Calculated properties

According to HSE06 on r²SCAN+rVV10 geometries, Si impurity replacing Hf at the 180° DW on (010) in the polar o-phase (Pca2_1) of Hf$_{0.5}$Zr$_{0.5}$O$_{2}$ (with the tetragonal pattern kept and the polar layers in register, cations ordered in planes that alternate along c, at -1% biaxial strain across the polar axis, charge 0, defect at (0, 0, 0) of the non-polar parent's cell, one defect per 53 Å² of wall, wall moving with oxygen staying in its cation tetrahedron) (remark: not checked against measurements) has a DW migration barrier, defect-free, same wall area of 0.094 eV.